- C16H19BrN2O2 (space group P21): r2SCAN+rVV10 E_f -0.15 eV atom⁻¹
- monoclinic CeTe2Br2 (space group C2/m, no. 12): r2SCAN+rVV10 E_f -1.36 eV atom⁻¹
- Li2PtGa (space group F-43m): DFT (r2SCAN) E_f -0.69 eV atom⁻¹
- Ti5ZnGa4 (space group P4/mmm): DFT (r2SCAN) E_f -0.47 eV atom⁻¹